Calculated properties

crystal, case, functional, remark, optical (vertical) transition level ε_opt(-2→-1) with respect to the valence band maximum of amorphous In3GaZn2O8 [eV], relaxation energy after the vertical transition from charge -2 to -1 [eV], "1D configuration coordinate offset ΔQ, charge states -1/-2 [amu^½ Å]"
Cu replacing In near the interface of an amorphous HfO2 layer on amorphous In3GaZn2O8, "0.6 Å into the amorphous In3GaZn2O8 from interface 2, at a site bonded to 6 O", HSE06, one site in one model; one charge is only metastable; includes rebonding, 2.31, 1.21, 4.6